According to DFT-r2SCAN, melt-quenched Al$_{2}$O$_{3}$ thin film on bcc Mo(100) (layer of 50 atoms per nm², mean of 2 samples, 159 Å² surface cell) (remark: a learned potential made the layer; the bare face reconstructs in this cell) has an average Mo–Al bond length between deposited atoms and the substrate of 2.95 Å and an average Mo–O bond length between deposited atoms and the substrate of 2.16 Å.